Simulation summary

Task: estimate the DFT-r2SCAN result for FePd₈Al₂ in C2/m.
Answer: mean Bader charge (Fe) 0.81 e, mean Bader charge (Pd) -0.59 e and mean Bader charge (Al) 1.95 e